C2N5Ti6V (R3m, rhombohedral) by PBE => density of states within about 0.4 eV of the Fermi level 0.389 states/eV per atom
lanthanum lutetium aluminum oxide (LaLuAl2O6) (P4/mmm, tetragonal) by PBE => formation energy -3.22 eV/atom
GaInSeTe, 2D sheet, +1.2% biaxial strain in its plane by PBEsol (remark: doubtful) => ionization energy 5.05 eV
CGa2O (P3m1, trigonal) by SevenNet-0 (machine-learned potential) => formation energy -0.47 eV/atom
Zn-Al compound ZnAl (Cm, monoclinic), -0.5% biaxial strain in the (001) plane by PBE => density of states within about 0.2 eV of the Fermi level 0.322 states/eV per atom, energy relative to the unstrained cell 0.455 meV/atom, mean in-plane stress, positive in tension -0.665 GPa
potassium bismuth oxide (KBiO2) (R-3m, rhombohedral), at 5 GPa by r2SCAN => lattice constant a 3.536 Å, lattice constant c 18.22 Å, density 7.072 g/cm³, mean distance to the nearest neighbour 2.479 Å, shortest distance from K to its first shell of neighbours 2.699 Å, longest distance from K to its first shell of neighbours 2.699 Å
Hg-Zn compound Hg3Zn (Fm-3m, cubic) by PBEsol => density 12.82 g/cm³, mean distance to the nearest neighbour 3.039 Å, lattice constant a 7.019 Å, shortest distance from Hg to another atom 3.039 Å
Ti-Nb-Li compound TiNb3Li4 (Im-3m, cubic), -3% biaxial strain in the (111) plane by MACE-MPA-0 (machine-learned potential) => lowest optical phonon at the zone centre (negative if imaginary) 37.72 cm⁻¹